Calculated properties

formula & space group & system & experiment & functional & calculated band gap [eV] \\
\hline
TiRu3O8 & Immm & +1.6% biaxial strain in the (001) plane, other dimensions held & - & PBE & 0.00 \\
tetragonal scandium zirconium tantalum oxide (ScZr$_2$TaO$_8$) & I$\bar{4}$, No. 82 & - & - & PW91 & 3.64 \\
monoclinic Co$_5$SbO$_{12}$ & C2/m, No. 12 & +0.75% [010]/[001] shear strain & - & PBE+D3(BJ) & 0.00 \\
hexagonal lutetium gallium oxide (LuGaO$_3$) & P6$_3$cm, No. 185 & - & - & HSE03 & 4.36 \\
tetragonal Ba$_3$ZnP$_2$S & P4/mmm, No. 123 & P = 1.5 GPa & - & PBE & 0.25 \\
tetragonal barium lead zirconium oxide (Ba$_2$PbZrO$_6$) & P4/mmm, No. 123 & - & - & HSE06 & 2.81 \\
orthorhombic Al$_2$AsPO$_8$ & P222, No. 16 & biaxial ε$_∥$ = -1.6%, (100) plane & - & PBE0@PBE & 6.22 \\
orthorhombic lead metagermanate & Cmcm, No. 63 & - & PbGeO3 (phase not stated): optical gap = 3.94 eV (powder, nanostructure, flower-like microstructures of nanorods 100-300 nm wide, optical absorption edge) & PBE+D3 & 1.58 \\